Computed values

## Ga1 Ir1 O12 W2 Y2 (Pc)
r2SCAN results
formation energy: -2.6 eV atom⁻¹

## Te2 Zr1 (P63mc)
r²SCAN+D4 results
mean atomic volume: 32 Å^3/atom

## As2 Ca3 Cd2 Se2 (R-3m)
HSE06 results
theoretical E_g: 1.5 eV

## Cu3 Mg16 O19 (P1)
r²SCAN+U results
mean atomic volume: 9 Å^3/atom